{"compound": "CuScW2O8", "space_group": "C2/c", "method": "HSE06", "maximum phonon frequency at Γ (simulation cell) [cm-1]": 925.8}